Computed values

Calculations on UTc2Sn intermetallic in P63/mmc with DFT (PBE) yield a volume of 20 Å³/atom.

With r2SCAN+U, we obtain for the lanthanum europium iron oxide LaEuFe2O6 in Pmn21 a volume of 12 Å³/atom.